## Nb13Sn3 (space group Pmmm, no. 47), no spin
DFT (r2SCAN) results
V/N: 19 A^3/atom